{"compound": "InGaZnO₄ in a low-density amorphous state at 5.24 g/cm³", "system": "O atom (neighbours Ga at 1.83 Å (which has 4 O), In at 1.99 Å (4 O), Zn at 2.04 Å (4 O); 2.85 Å from the defect) at an O vacancy (charge 0; the missing O was bonded to 2 In and 1 Zn; nearest metals In at 1.8 Å, Zn at 2.1 Å, In at 2.5 Å, Ga at 3.1 Å and Ga at 3.6 Å), spectral broadening 1 eV, measured ZnO peak used as the energy calibration standard", "method": "r2SCAN with a full core hole", "remark": "such values missed their lab check; a learned potential made the glass", "O K-edge XANES onset energy at σ = 0.25 Mb [eV]": 530.75, "absorption-weighted mean photon energy ⟨E⟩ at the O K edge from 528 to 548 eV [eV]": 538.47, "position of the 1st of 4 absorption peaks at the O K edge [eV]": 531.3, "E_peak (O K-edge XAS, 2nd of 4 peaks) [eV]": 535.2, "energy of the 3rd of 4 peaks in the O K-edge XAS spectrum [eV]": 539.0, "4th peak energy in O K-XANES (of 4 peaks) [eV]": 541.2}